Calculated properties

GGA-PBEsol run on Ag8Ga2Sb [C2/m] finished: average distance d_avg from Ag to the 8 nearest atoms = 2.863 Å